When S in place of one Nb atom 1.2 Å below the Si-terminated NbSi2(10-12) surface (S relaxes off the site) is calculated with RPBE on rescaled rev-vdW-DF2 geometries (remark: the same calculation in rev-vdW-DF2 missed its lab check on pure metals; metastable, as the impurity lies lower away from the site), the incorporation energy of S in place of Nb (vs. gaseous H2S less H2 for S, crystalline Nb for the removed atom) is 1.94 eV and the energy of segregation from the corresponding site 4.1 Å deep to this site (negative if favorable) is -2.50 eV.
We ran PBEsol ΔSCF on HSE06 geometries on a Ga atom (bonded to 4 O at 1.77 to 1.93 Å; 5.9 Å from the defect's centre; 2.2 Å into the amorphous InGaZnO4 from the interface) at C on O's site with added H (charge +3; 0.3 Å into the amorphous InGaZnO4 from the interface) in a stack of amorphous InGaZnO4 with an amorphous Al2O3 overlayer (remark: atoms' shifts narrowly missed their lab check; one small model of the interface; includes a wider rearrangement of the stack; atoms move off their sites; a lower structure may be missing) and found that its Ga 2p core-level shift relative to the same atom in the defect-free structure is 0.34 eV, its initial-state contribution to the Ga 2p core-level shift relative to the same atom without the defect is 0.50 eV and its screening part of the defect-induced Ga 2p core-level shift (same atom, with vs. without the defect) is -0.16 eV.
When tetragonal (P42/nmc) HfO2 with La on 12.5% of the cation sites and compensating vacancies on 3.12% of the O sites (stress-free, one quasi-random Hf28La4O62 cell) is calculated with r²SCAN (remark: not checked against measurements; the tetragonal cell is distorted, and is tetragonal only on average; nearer to cubic than to tetragonal), the orientationally averaged ε∞ is 4.66.
We ran rev-vdW-DF2 on r2SCAN+rVV10 geometries on one HF molecule in amorphous SiO2 with one OH group to six Si (modelled as Si36O75H6) (remark: not checked against measurements; the glass is a bond-switching model; in some cells a lower path may be missing) and found that its median percolation barrier for permeation through 5 glass cells, each measured from the free gas is 0.15 eV and its median percolation barrier for diffusion through 5 glass cells, each measured from its deepest site is 0.71 eV.
We ran optB88-vdW//rev-vdW-DF2 on ring-C6 adsorbed on Al/Sc-terminated Al3Sc(111) (ring-C6: a ring of bare carbon atoms) (remark: the same calculation in rev-vdW-DF2 missed its lab check) and found that its ΔEf [CH4(g)/H2(g) reference] is 9.18 eV.
We ran HSE06 on a near-interface O vacancy in Al2O3/4H-SiC(0001) (4.8 Å into the amorphous Al2O3 from interface 1, the Si face, (0001), of 4H-SiC against Al2O3, at a site bonded to 4 Al) (remark: one site in one model; a lower structure may be missing; this method missed its lab check; includes rebonding) and found that its ΔQ (+2/0) is 9.4 amu^½ Å.
We ran rev-vdW-DF2 on Ru(C2H5)Cp(CO) adsorbed on Ru(10-11) (remark: a bond is so stretched that an adsorbate may be little more than its pieces) and found that its shortest Ru(adsorbate)–Ru(surface) bond length is 2.48 Å, its shortest interfacial C–Ru bond, adsorbate C to surface Ru is 2.07 Å, its shortest interfacial O–Ru bond, adsorbate O to surface Ru is 2.22 Å, its longest Ru-C bond length in the adsorbate is 2.10 Å, its maximum C-C bond length within the adsorbate is 1.53 Å and its r(C–O) within the adsorbate is 1.24 Å.
We ran PBE0-D3(BJ)/SMD//B3LYP-D4 on the cleavage of the Si-N bond in SiF3-N(SiH3)2 (Si3N4 cluster model) by aqueous HF in the presence of acetic acid (3 further explicit waters, etchant at 1 mol/L, its parts already together, an alternative to the lowest path found, associative path) (remark: this method missed its lab check; ωB97M-V's Si-N barriers are far below those from measured etch rates) and found that its Gibbs energy of activation at 25 °C taken as the largest increase from the reactants or any preceding minimum is 34.1 kJ mol⁻¹.
We ran r2SCAN+rVV10 on H2O adsorbed on a full inhibitor layer of (dimethylamino)trimethylsilane (bound by SiMe3(NMe2) → SiC5H14N* + ½ H2; 1.8 per nm²) on bare (111) face of platinum (1.67 nm² cell) (remark: this method missed its lab check on layers' densities and losses) and found that its molecular E_ads, negative for exothermic adsorption is -0.42 eV.
When bond scission in adsorbed C2H2 to give 2 CH* on the Co/Si-terminated surface of CoSi(100) is calculated with RPBE//rev-vdW-DF2 (remark: not checked against measurements), the energy change of the surface reaction, each species adsorbed on its own is 0.23 eV.
When a surface In atom (bonded to 4 O, and to Cl of the adsorbate; 1.3 Å below the adsorbate-free surface's top heavy atom) beside reacted SiMe3Cl (split into C3H9Si (on O) and Cl (on In)) on a-InGaZnO4 (6.9 OH/nm²) (coverage 0.86 per nm²) is calculated with r2SCAN ΔSCF on r2SCAN+rVV10 geometries (remark: its lab check passed, but had no case like this; one small patch, and a learned potential made the glass; the surface is metastable, as it has a lower form; other products may be lower), the ΔEB(In 3d5/2) relative to the substrate line is 0.73 eV, the In 3d5/2 CLS in the initial-state approximation, relative to the substrate peak is 0.53 eV and the core-hole screening contribution to the In 3d5/2 BE shift relative to the substrate signal is 0.20 eV.
When Au on Si's site next to N on Si's site in diamond cubic Si [Fd-3m] (charge -1, spin 1/2, about Cs symmetry, nucleus: Si with 3 Si at 2.31 to 2.34 Å and 1 Au at 2.36 Å, 2.36 Å from the atom with the most spin) is calculated with HSE06 (remark: rough, as it's sensitive to the k-mesh; the isotropic part lacks core polarization), the ²⁹Si HFC Axx (principal value of smallest magnitude) is 23.3 MHz, the intermediate-magnitude principal value of the ²⁹Si hyperfine tensor is 23.9 MHz and the largest-magnitude principal value of the ²⁹Si hyperfine tensor is 26.0 MHz.
When the dissociation of CHFClBr into CHClBr and F in the gas phase is calculated with B2GP-PLYP-D3(BJ)//ωB97X-D3(BJ) (remark: not checked against measurements), the bond dissociation energy D_0 is 4.52 eV.
We ran RPBE-D3//r2SCAN+rVV10 on N2 on hydroxylated monoclinic HfO2(-111) with 2.3 terminal and 2.3 bridging OH per nm² (coverage 0.76 per nm², intact) (remark: not checked against measurements) and found that its E_ads (negative for stable adsorption) is -0.23 eV.
We ran ωB97X-D3(BJ) on the transition state for formation of Cu(SiCl3) and HCl from CuCl and SiHCl3 by homogeneous vapor-phase silylation (singlet path) and found that its breaking Cu–Cl bond length is 2.28 Å, its Mayer bond order for the Cu-Cl bond being cleaved is 0.47, its breaking H–Si bond length is 2.96 Å, its Mayer bond order for the H-Si bond being cleaved is 0.06, its interatomic distance R(Cu-Si) of the incipient bond is 2.70 Å and its Mayer bond order of the forming Cu-Si bond is 0.23.
We ran HSE06 on interstitial N in C [Fd-3m] (in its lowest form at each charge) and found that its lowest principal elastic dipole moment at charge 0 (positive sign: defect expands the lattice) is 11.8 eV, its P2 (q = 0), elastic dipole tensor eigenvalue with P1 ≤ P2 ≤ P3 (positive for expansion) is 13.8 eV and its largest principal value of the elastic dipole tensor in charge state 0 (positive for lattice expansion) is 59.7 eV.